With DFT (r2SCAN), we obtain for MgO2Zn (space group P3m1, No. 156) a magnetic moment of 0.0 μB/atom.
Calculations on FeLiO2 (space group Fdd2, No. 43) with hybrid DFT (HSE06) yield a theoretical least direct gap of 4.66 eV and a density of 3.07 g/cm³. In the lab, FeLiO2 (cubic, Fm-3m) shows a density of 4.368 g/cm³ (single crystal).